At the HSE06 level, S substituting for Si at the CoSi2(001)/Si(001) interface with a half monolayer of Co (impurity sheet density 1.69×10¹⁴ cm⁻²) (remark: another sort of site lies lower; a lone dopant may differ; an idealized interface; the same calculation in r2SCAN failed its lab check) shows an n-type Schottky barrier Φ_Bn of 0.76 eV and a Schottky barrier height for holes of 0.40 eV.
According to r²SCAN+rVV10 with HSE06 band edges, the BaCu2Se2(001)/tetragonal lead titanate (100) interface has a VBM of BaCu2Se2 relative to PbTiO3 of 2.33 eV and a CBM of BaCu2Se2 relative to PbTiO3 of 1.16 eV.
At the r²SCAN+rVV10 level, the beryllium aluminate (101)/silicon(100) interface shows an interface separation energy of 1.56 J/m^2, a closest atomic contact across the interface of 1.69 Å and an interfacial dipole shift of -1.48 eV.
According to r²SCAN with HSE06 band edges, YZn12 on 6H-SiC(000-1) (remark: this method failed its lab check) has a Φ_Bn of 2.51 eV and a Φ_Bp of 0.40 eV.
At the r²SCAN with HSE06 band edges level, CuZn on a boron arsenide (001) substrate (remark: this method failed its lab check) shows a Φ_Bn of 1.33 eV and a Φ_Bp of 0.43 eV.
At the r²SCAN+rVV10 with HSE06 band edges level, the lanthanum copper oxyselenide (101)/cubic boron nitride (100) interface shows a VBM of LaCuOSe relative to BN of 0.41 eV and a CBM of LaCuOSe relative to BN of -2.75 eV.
According to r2SCAN, Re3B on a cadmium sulfide (0001) substrate has an areal energy density of the interface of 1.40 J/m^2.
At the HSE06+SOC level, Cd0.5Mg0.5Te/Hg0.125Cd0.875Te on Cd0.5Mg0.5Te(001) shows a CBM of Hg0.125Cd0.875Te relative to Cd0.5Mg0.5Te of -0.657 eV, a VBM of Cd0.5Mg0.5Te relative to Hg0.125Cd0.875Te of -0.420 eV, a calculated energy gap of Cd0.5Mg0.5Te of 2.084 eV and a calculated energy gap of Hg0.125Cd0.875Te of 1.008 eV.
At the r2SCAN level, hafnium oxide with a W3Co overlayer (remark: a learned potential made the glass) shows a work function Φ of the detached electrode of 4.371 eV and a work per unit area to separate the interface without relaxation of 2.921 J/m^2.
According to r²SCAN+rVV10, the zirconium silicon telluride/1L gallium selenide junction has an energy per unit area to separate the interface into unrelaxed slabs of 0.237 J/m^2, a sheet-to-surface distance of 3.642 Å, a contact work function of 4.904 eV and a change in E_vac after adding the 2D layer of -0.036 eV.
At the a dielectric-dependent hybrid+SOC level, the lanthanum aluminate/YSc0.25Al0.75O3 interface on LaAlO3(001) shows a VBM of LaAlO3 relative to YSc0.25Al0.75O3 of 0.115 eV, a calculated energy gap of LaAlO3 of 5.680 eV and a calculated energy gap of YSc0.25Al0.75O3 of 7.420 eV.
At the r²SCAN+rVV10 level, Fm-3m Xe(110) on C2/m Al2O3(100) shows an interface separation energy of 0.13 J/m^2, a closest atomic contact across the interface of 3.54 Å and an interfacial dipole shift of -0.12 eV.